{"formula": "hexagonal SrGaAl", "sg": "P-6m2, #187", "case": "(11-20)-oriented surface, 4.4 Å film", "xc": "DFT (PBEsol)", "mean nearest-neighbor separation [Å]": 2.716, "vertical distance between the film's topmost and bottommost nuclei [Å]": 2.392, "minimum nearest-neighbour distance [Å]": 2.427}
{"formula": "orthorhombic Si3CGe2", "sg": "Imm2, #44", "case": "(100)-oriented surface, 5.4 Å film", "xc": "DFT (PBEsol)", "mean nearest-neighbor separation [Å]": 2.058, "vertical distance between the film's topmost and bottommost nuclei [Å]": 4.556, "minimum nearest-neighbour distance [Å]": 1.803}